Computed values

crystal  case  theory  remark  total magnetisation (charge state 0) [Bohr magnetons]
m-HfO$_2$  complex formed by substitutional Ba on the Hf site and substitutional La on the Hf site  HSE06  the host may rearrange around Ba_Hf–La_Hf(0)  1